{"compound": "gaseous Co(PF3)3", "system": "name: tris(trifluorophosphine)cobalt", "method": "ωB97X-D3(BJ)", "zero-point vibrational energy [eV]": 0.866}
{"compound": "gaseous IrOF2⁺", "system": "singlet, cation of: difluorooxoiridium", "method": "ωB97X-D3(BJ)", "zero-point vibrational energy [eV]": 0.205}
{"compound": "gaseous CF3⁻", "system": "singlet, anion of: trifluoromethyl radical", "method": "ωB97X-D3(BJ)", "zero-point vibrational energy [eV]": 0.254}
{"compound": "gaseous SnH2(OMe)2⁺", "system": "doublet, cation of: dihydridodimethoxotin", "method": "ωB97X-D3(BJ)", "zero-point vibrational energy [eV]": 2.578}
{"compound": "gaseous In(OMe)2", "system": "name: dimethoxoindium", "method": "ωB97X-D3(BJ)", "zero-point vibrational energy [eV]": 2.232}
{"compound": "gaseous Pd(O2CH)", "system": "name: (formato)palladium", "method": "ωB97X-D3(BJ)", "zero-point vibrational energy [eV]": 0.627, "lowest normal-mode frequency (harmonic) [1/cm]": 180, "highest ν_harm [1/cm]": 3062}
{"compound": "gaseous PCl⁻", "system": "doublet, anion of: phosphorus monochloride", "method": "ωB97X-D3(BJ)", "zero-point vibrational energy [eV]": 0.026, "harmonic frequency ωe [1/cm]": 425}
{"compound": "gaseous RuH2(CO)3⁺", "system": "doublet, rearranged, cation of: tricarbonyldihydridoruthenium", "method": "ωB97X-D3(BJ)", "zero-point vibrational energy [eV]": 1.119}
{"compound": "gaseous MoCl4(NEtMe)⁻", "system": "triplet, anion of: tetrachloro(ethylmethylamido)molybdenum", "method": "ωB97X-D3(BJ)", "zero-point vibrational energy [eV]": 3.163}
{"compound": "gaseous Sb(NMe2)⁺", "system": "doublet, cation of: (dimethylamido)antimony", "method": "ωB97X-D3(BJ)", "zero-point vibrational energy [eV]": 2.252}
{"compound": "gaseous MoF5(NCO)⁺", "system": "doublet, cation of: pentafluoro(isocyanato)molybdenum", "method": "ωB97X-D3(BJ)", "zero-point vibrational energy [eV]": 0.676}
{"compound": "gaseous InF3(thf)⁻", "system": "doublet, in loosely held pieces, anion of: trifluoro(tetrahydrofuran)indium", "method": "ωB97X-D3(BJ)", "zero-point vibrational energy [eV]": 3.363}
{"compound": "gaseous InMe2(CH2tBu)⁺", "system": "doublet, cation of: dimethyl(neopentyl)indium", "method": "ωB97X-D3(BJ)", "zero-point vibrational energy [eV]": 6.000}
{"compound": "gaseous Ir(OAc)2", "system": "name: bis(acetato)iridium", "method": "ωB97X-D3(BJ)", "zero-point vibrational energy [eV]": 2.837}
{"compound": "gaseous InMe(vinyl)⁺", "system": "singlet, cation of: methyl(vinyl)indium", "method": "ωB97X-D3(BJ)", "zero-point vibrational energy [eV]": 2.131}
{"compound": "gaseous PHBr⁺", "system": "singlet, cation of: bromohydridophosphorus", "method": "ωB97X-D3(BJ)", "zero-point vibrational energy [eV]": 0.241}